Measurements on MgPo (P63/mmc) find a density of 6.7 g/cm³ (NiAs type, calculated from lattice parameters). When NiAs-type MgPo (P63/mmc) is calculated with r2SCAN+rVV10, the ρ_calc is 6.80 g/cm3, the decomposition energy ΔEd (compound minus competing phases) is 16 meV/atom and the cohesion energy is 2.85 eV per atom.
We ran our DFT code (PBEsol) on Si: the Si(001) surface with 1 B and 2 Ga added, structure cb8ce5 and found that its total energy change from the initial state is -0.14 eV.
When rhombohedral Au3P2 (R-3m) is calculated with DFT-r2SCAN, the mean atomic volume is 19.6 Å³ per atom.
When Pt3Ga/Ir(111) at −2% strain, 150 °C is calculated with VASP (RPBE), the d-band center εd is -2.43 eV, the lowest swap energy with the first subsurface layer is 0.53 eV, the adsorption energy (ΔE_ads) for CO is -1.09 eV and the ν(M–CO) of atop CO is 493 cm⁻¹.
We ran HSE06, with the vacuum from r2SCAN+rVV10 on the (011) surface of NiPdO4 (P21/c) and found that its HSE06 ionization potential of the most stable surface is 9.01 eV and its electron affinity (EA) from the HSE06 hybrid functional is 7.28 eV.
We ran DFT-r2SCAN on orthorhombic Rb2ZrO3 (Cmce) and found that its ρ_calc is 3.88 g/cm3, its decomposition energy ΔEd (compound minus competing phases) is 91 meV/atom and its cohesion energy is 5.19 eV per atom.
We ran DFT-r2SCAN on the tetragonal CaCu2Si2 (101) surface (I4/mmm) and found that its work function φ is 2.72 eV.
We ran DFT-r2SCAN on rhombohedral Mg3Cu4In2 (R-3m) and found that its magnetic moment is 0.00 μB per atom.